First-principles data

AM05 gives Cr2NbWN4 in P3m1 (-0.8% biaxial strain in the (0001) plane) a computed band gap of 0.00 eV. HSE06 predicts that Cs3K3Bi2 in No. 156 (on the lattice of Cs3Rb3Bi2) has a computed smallest direct gap of 0.400 eV.